- Hf3Te2 in I4/mmm: phonons alone in r²SCAN, at 300 K electron mean free path λ at 300 K (r2SCAN) 5.5 nm
- Ti<sub>2</sub>TaB<sub>4</sub> in Imm2: phonons alone in r²SCAN, at 300 K electron mean free path λ at 300 K (r2SCAN) 14.5 nm
- NiSi<sub>2</sub>P<sub>3</sub> in Imm2: phonons alone in r²SCAN, at 300 K electron mean free path λ at 300 K (r2SCAN) 13.5 nm
- alpha-ThSi2-type lanthanum disilicide in I4<sub>1</sub>/amd: phonons alone in r²SCAN, at 300 K electron mean free path λ at 300 K (r2SCAN) 7.1 nm
- LiSc<sub>4</sub>Ru<sub>2</sub>Al in P4/mmm: phonons alone in r²SCAN, at 300 K electron mean free path λ at 300 K (r2SCAN) 7.7 nm
- LiPtSb in F-43m: phonons alone in r²SCAN, at 300 K electron mean free path λ at 300 K (r2SCAN) 7.9 nm
- CeRhGeN in P4/nmm: phonons alone in r²SCAN, at 300 K electron mean free path λ at 300 K (r2SCAN) 9.6 nm
- LaHfN<sub>2</sub> in R-3m: phonons alone in r²SCAN, at 300 K electron mean free path λ at 300 K (r2SCAN) 6.7 nm
- CoNiSnSb in P3m1: phonons alone in r²SCAN, at 300 K electron mean free path λ at 300 K (r2SCAN) 10.5 nm
- LaCoSi<sub>3</sub> in I4mm: phonons alone in r²SCAN, at 300 K electron mean free path λ at 300 K (r2SCAN) 7.1 nm
- CaNiSi<sub>3</sub> in I4mm: phonons alone in r²SCAN, at 300 K electron mean free path λ at 300 K (r2SCAN) 8.9 nm
- BaPd<sub>2</sub>Cd<sub>2</sub> in I4/mmm: phonons alone in r²SCAN, at 300 K electron mean free path λ at 300 K (r2SCAN) 17.0 nm
- AlB2-type TiB2 in P6/mmm: phonons alone in r²SCAN, at 300 K electron mean free path λ at 300 K (r2SCAN) 37.8 nm
- Ti<sub>3</sub>B<sub>4</sub>C in R-3m: phonons alone in r²SCAN, at 300 K electron mean free path λ at 300 K (r2SCAN) 38.5 nm
- ScMgAu<sub>3</sub> in I4mm: phonons alone in r²SCAN, at 300 K electron mean free path λ at 300 K (r2SCAN) 9.7 nm
- PtAl<sub>5</sub> in I4/mcm: phonons alone in r²SCAN, at 300 K electron mean free path λ at 300 K (r2SCAN) 13.6 nm
- TaH in Cccm: phonons alone in r²SCAN, at 300 K electron mean free path λ at 300 K (r2SCAN) 16.1 nm
- SrMg<sub>2</sub>Ag<sub>2</sub> in I4/mmm: phonons alone in r²SCAN, at 300 K electron mean free path λ at 300 K (r2SCAN) 14.2 nm
- Ca3Re2N6 in I4/mmm: phonons alone in r²SCAN, at 300 K electron mean free path λ at 300 K (r2SCAN) 2.5 nm
- V3BN in Cmcm: phonons alone in r²SCAN, at 300 K electron mean free path λ at 300 K (r2SCAN) 4.5 nm
- ThNiIn in P-62m: phonons alone in r²SCAN, at 300 K electron mean free path λ at 300 K (r2SCAN) 5.2 nm
- perovskite LiNiH<sub>3</sub>: phonons alone in r²SCAN, at 300 K electron mean free path λ at 300 K (r2SCAN) 32.4 nm
- SrRh<sub>2</sub>P<sub>2</sub> in I4/mmm: phonons alone in r²SCAN, at 300 K electron mean free path λ at 300 K (r2SCAN) 4.0 nm
- YNi<sub>2</sub>Si<sub>2</sub> in I4/mmm: phonons alone in r²SCAN, at 300 K electron mean free path λ at 300 K (r2SCAN) 7.3 nm
- hP6-tungsten diboride: phonons alone in r²SCAN, at 300 K electron mean free path λ at 300 K (r2SCAN) 27.2 nm
- HoNiP2 in I-4m2: phonons alone in r²SCAN, at 300 K electron mean free path λ at 300 K (r2SCAN) 8.2 nm
- CaCu5-type SrCu<sub>5</sub>: phonons alone in r²SCAN, at 300 K electron mean free path λ at 300 K (r2SCAN) 12.3 nm
- BaCo<sub>2</sub>Al<sub>9</sub> in P6/mmm: phonons alone in r²SCAN, at 300 K electron mean free path λ at 300 K (r2SCAN) 24.7 nm
- YThGa4 in P6/mmm: phonons alone in r²SCAN, at 300 K electron mean free path λ at 300 K (r2SCAN) 5.4 nm
- YAlC in Cmcm: phonons alone in r²SCAN, at 300 K electron mean free path λ at 300 K (r2SCAN) 20.1 nm
- HfCu2Be3 in P6/mmm: phonons alone in r²SCAN, at 300 K electron mean free path λ at 300 K (r2SCAN) 9.3 nm
- SrLaOs<sub>2</sub>N<sub>4</sub> in P4/mmm: phonons alone in r²SCAN, at 300 K electron mean free path λ at 300 K (r2SCAN) 15.5 nm